Within HSE06-D3(BJ)//r²SCAN+rVV10, the reaction O-H* + O-Mg(OH)* → (O)2Mg* + H2O (condensation; following O-H* + MgCp2 → O-Mg(C5H5)* + CpH and then O-Mg(C5H5)* + H2O → O-Mg(OH)* + CpH; the grafted Mg is bonded to one O and two OH of the surface) on non-crystalline SiO2 bearing 4.1 surface OH groups per nm² (periodic cell with a 1.45 nm² cross section) (remark: one patch of a glass that a learned potential made; the starting surface has a lower form) is found to have a theoretical thin-slab band gap including surface states before the reaction of 6.56 eV, a pre-reaction HOMO level of the slab relative to E_vac of -8.11 eV, an E_LUMO of the slab vs. vacuum (before the step) of -1.56 eV, a theoretical energy gap of the thin slab including surface states at the reaction's saddle point of 6.92 eV, a theoretical HOMO–LUMO gap of the thin slab after reaction (including surface states, any gaseous by-product removed) of 6.72 eV and a highest occupied level of the slab relative to the vacuum level after the reaction and removal of any gaseous product of -8.50 eV.